An O atom (neighbours Ga at 1.77 Å (which has 3 O), Ga at 1.88 Å (5 O), Zn at 2.00 Å (4 O); 3.02 Å from the defect) at an O vacancy (charge +1; the missing O was bonded to 2 Ga and 1 Zn; nearest metals Ga at 1.8 Å, Ga at 1.8 Å, Zn at 2.4 Å, Ga at 3.9 Å and In at 3.9 Å) in amorphous InGaZnO4 was studied in DFT-r2SCAN (remark: not checked against measurements; a learned potential made the glass; this form is never the stable one in HSE06), where its isotropic component of the ¹⁷O hyperfine tensor equals -26.0 MHz, its oxygen-17 principal hyperfine parameter A of smallest magnitude equals -12.8 MHz, its intermediate-magnitude principal component of the oxygen-17 hyperfine interaction equals -13.1 MHz and its oxygen-17 principal hyperfine parameter A of largest magnitude equals -52.1 MHz. An O atom (neighbours Zn at 1.92 Å (which has 4 O), Zn at 1.97 Å (4 O), Zn at 1.97 Å (4 O); 2.54 Å from the defect) at interstitial H (charge 0; as H on metal; nearest metals Zn at 1.8 Å, Zn at 1.8 Å, Zn at 2.0 Å, Zn at 2.6 Å and Ga at 2.8 Å) in amorphous Ga-Zn oxide (Ga:Zn = 1:2) was studied in DFT-r2SCAN (remark: a learned potential made the glass; the structure isn't a minimum in HSE06; this form is never the stable one in HSE06), where its isotropic component of the ¹⁷O hyperfine tensor equals -24.6 MHz, its oxygen-17 principal hyperfine parameter A of smallest magnitude equals 1.0 MHz, its intermediate-magnitude principal component of the oxygen-17 hyperfine interaction equals 1.6 MHz and its oxygen-17 principal hyperfine parameter A of largest magnitude equals -76.4 MHz. Within LAK on r²SCAN geometries, an O atom (neighbours Ga at 1.96 Å (which has 3 O), Zn at 1.97 Å (4 O), Ga at 2.03 Å (5 O), In at 2.19 Å (5 O); 2.45 Å from the defect) at an O vacancy (charge +1; the missing O was bonded to 1 In and 2 Ga; nearest metals Ga at 1.8 Å, In at 2.3 Å, Ga at 2.6 Å, Ga at 3.4 Å and Ga at 3.8 Å) in a-InGaZnO (In:Ga:Zn = 2:3:1) (remark: not checked against measurements; a learned potential made the glass; this form is never the stable one in HSE06) is found to have an isotropic component of the ¹⁷O hyperfine tensor of -153 MHz, an oxygen-17 principal hyperfine parameter A of smallest magnitude of -140 MHz, an intermediate-magnitude principal component of the oxygen-17 hyperfine interaction of -140 MHz and an oxygen-17 principal hyperfine parameter A of largest magnitude of -179 MHz. Within LAK on r²SCAN geometries, an O atom (neighbours Ga at 1.85 Å (which has 4 O), Zn at 1.96 Å (3 O), Zn at 2.09 Å (5 O), Zn at 2.13 Å (4 O); 3.35 Å from the defect) at an O vacancy (charge +1; the missing O was bonded to 4 Zn; nearest metals Zn at 1.8 Å, Zn at 1.9 Å, Zn at 2.0 Å, Zn at 2.4 Å and Zn at 3.1 Å) in amorphous Ga-Zn-O with Ga:Zn = 1:5 (remark: not checked against measurements; a learned potential made the glass; this form is never the stable one in HSE06) is found to have an isotropic component of the ¹⁷O hyperfine tensor of -44.3 MHz, an oxygen-17 principal hyperfine parameter A of smallest magnitude of -35.5 MHz, an intermediate-magnitude principal component of the oxygen-17 hyperfine interaction of -35.6 MHz and an oxygen-17 principal hyperfine parameter A of largest magnitude of -61.9 MHz. Within LAK on r²SCAN geometries, an O atom (neighbours Ga at 1.86 Å (which has 4 O), Ga at 1.89 Å (3 O), Ga at 1.97 Å (4 O); 2.46 Å from the defect) at an O vacancy (charge +1; the missing O was bonded to 2 Ga and 2 Zn; nearest metals Ga at 1.8 Å, Ga at 2.0 Å, Zn at 2.5 Å, Zn at 2.5 Å and Zn at 2.8 Å) in amorphous Ga-Zn-O with Ga:Zn = 2:1 (remark: not checked against measurements; a learned potential made the glass; this form is never the stable one in HSE06) is found to have an isotropic component of the ¹⁷O hyperfine tensor of -170 MHz, an oxygen-17 principal hyperfine parameter A of smallest magnitude of -159 MHz, an intermediate-magnitude principal component of the oxygen-17 hyperfine interaction of -160 MHz and an oxygen-17 principal hyperfine parameter A of largest magnitude of -191 MHz. An O atom (neighbours Ga at 2.03 Å (which has 5 O), Ga at 2.07 Å (4 O), In at 2.13 Å (5 O), In at 2.24 Å (4 O); 2.48 Å from the defect) at an O vacancy holding one H (charge 0; as H on metal; the missing O was bonded to 3 In and 1 Ga; nearest metals Ga at 1.8 Å, In at 2.2 Å, In at 2.4 Å, In at 2.8 Å and Ga at 3.0 Å) in amorphous In-Ga oxide (In:Ga = 1:2) was studied in DFT-r2SCAN (remark: not checked against measurements; a learned potential made the glass; this form is never the stable one in HSE06), where its isotropic component of the ¹⁷O hyperfine tensor equals -51.4 MHz, its oxygen-17 principal hyperfine parameter A of smallest magnitude equals -42.2 MHz, its intermediate-magnitude principal component of the oxygen-17 hyperfine interaction equals -42.4 MHz and its oxygen-17 principal hyperfine parameter A of largest magnitude equals -69.6 MHz. Within LAK on r²SCAN geometries, an O atom (neighbours Zn at 1.93 Å (which has 4 O), Ga at 1.99 Å (5 O), In at 2.15 Å (5 O), In at 2.21 Å (4 O); 3.57 Å from the defect) at an O vacancy holding one H (charge 0; as H on metal; the missing O was bonded to 1 In and 2 Ga; nearest metals Ga at 1.9 Å, In at 2.6 Å, Ga at 2.7 Å, In at 3.0 Å and In at 3.6 Å) in amorphous In-Ga-Zn oxide (In:Ga:Zn = 1:2:1) (remark: not checked against measurements; a learned potential made the glass; this form is never the stable one in HSE06) is found to have an isotropic component of the ¹⁷O hyperfine tensor of -56.8 MHz, an oxygen-17 principal hyperfine parameter A of smallest magnitude of -46.6 MHz, an intermediate-magnitude principal component of the oxygen-17 hyperfine interaction of -46.7 MHz and an oxygen-17 principal hyperfine parameter A of largest magnitude of -77.1 MHz. Within HSE06 on r²SCAN geometries, an O atom (neighbours In at 2.12 Å (which has 5 O), In at 2.13 Å (5 O), In at 2.23 Å (6 O), In at 2.62 Å (6 O); 3.22 Å from the defect) at an O vacancy (charge +1; the missing O was bonded to 4 In; nearest metals In at 2.2 Å, In at 2.2 Å, In at 2.3 Å, In at 2.7 Å and In at 3.8 Å) in amorphous In-Ga-Zn oxide (In:Ga:Zn = 4:1:1) (remark: not checked against measurements; a learned potential made the glass; it may ionize in a larger cell; this form is never the stable one in HSE06) is found to have an isotropic component of the ¹⁷O hyperfine tensor of -53.7 MHz, an oxygen-17 principal hyperfine parameter A of smallest magnitude of -47.0 MHz, an intermediate-magnitude principal component of the oxygen-17 hyperfine interaction of -47.0 MHz and an oxygen-17 principal hyperfine parameter A of largest magnitude of -67.0 MHz. An O atom (neighbours Zn at 2.07 Å (which has 4 O), In at 2.16 Å (4 O), In at 2.21 Å (6 O), In at 2.24 Å (6 O); 3.97 Å from the defect) at an O vacancy holding one H (charge 0; as H on metal; the missing O was bonded to 3 In and 1 Zn; nearest metals In at 1.8 Å, Zn at 2.1 Å, In at 2.2 Å, In at 2.4 Å and Ga at 3.3 Å) in a-InGaZnO (In:Ga:Zn = 2:1:1) was studied in DFT-r2SCAN (remark: not checked against measurements; a learned potential made the glass; it may ionize in a larger cell; this form is never the stable one in HSE06), where its isotropic component of the ¹⁷O hyperfine tensor equals -31.5 MHz, its oxygen-17 principal hyperfine parameter A of smallest magnitude equals -24.8 MHz, its intermediate-magnitude principal component of the oxygen-17 hyperfine interaction equals -24.8 MHz and its oxygen-17 principal hyperfine parameter A of largest magnitude equals -44.8 MHz. An O atom (neighbours Ga at 1.82 Å (which has 4 O), Ga at 1.85 Å (3 O), Zn at 1.89 Å (4 O); 2.93 Å from the defect) at an O vacancy (charge +1; the missing O was bonded to 1 In and 2 Ga; nearest metals Ga at 1.7 Å, Ga at 2.2 Å, In at 2.5 Å, Ga at 3.1 Å and Ga at 3.4 Å) in a-InGaZnO (In:Ga:Zn = 1:4:1) was studied in LAK on r²SCAN geometries (remark: not checked against measurements; a learned potential made the glass; this form is never the stable one in HSE06), where its isotropic component of the ¹⁷O hyperfine tensor equals -50.6 MHz, its oxygen-17 principal hyperfine parameter A of smallest magnitude equals -38.3 MHz, its intermediate-magnitude principal component of the oxygen-17 hyperfine interaction equals -38.7 MHz and its oxygen-17 principal hyperfine parameter A of largest magnitude equals -74.8 MHz. An O atom (neighbours Ga at 1.86 Å (which has 3 O), Ga at 1.91 Å (4 O), In at 2.11 Å (5 O); 2.32 Å from the defect) at an O vacancy (charge +1; the missing O was bonded to 1 In, 1 Ga and 1 Zn; nearest metals Ga at 1.7 Å, Zn at 2.0 Å, In at 2.5 Å, Ga at 3.1 Å and In at 3.5 Å) in a-InGaZnO (In:Ga:Zn = 1:3:2) was studied in HSE06 on r²SCAN geometries (remark: not checked against measurements; a learned potential made the glass; this form is never the stable one in HSE06), where its isotropic component of the ¹⁷O hyperfine tensor equals -68.2 MHz, its oxygen-17 principal hyperfine parameter A of smallest magnitude equals -58.7 MHz, its intermediate-magnitude principal component of the oxygen-17 hyperfine interaction equals -59.3 MHz and its oxygen-17 principal hyperfine parameter A of largest magnitude equals -86.7 MHz. Within LAK on r²SCAN geometries, an O atom (neighbours Ga at 1.81 Å (which has 3 O), Ga at 1.88 Å (4 O), Ga at 1.97 Å (5 O); 1.96 Å from the defect) at an O vacancy holding one H (charge 0; as H on metal; the missing O was bonded to 3 Ga; nearest metals Ga at 1.6 Å, Ga at 1.7 Å, Ga at 1.9 Å, Zn at 3.2 Å and Ga at 3.3 Å) in amorphous Ga-Zn oxide (Ga:Zn = 5:1) (remark: not checked against measurements; a learned potential made the glass; this form is never the stable one in HSE06) is found to have an isotropic component of the ¹⁷O hyperfine tensor of -45.1 MHz, an oxygen-17 principal hyperfine parameter A of smallest magnitude of -29.2 MHz, an intermediate-magnitude principal component of the oxygen-17 hyperfine interaction of -29.4 MHz and an oxygen-17 principal hyperfine parameter A of largest magnitude of -76.7 MHz.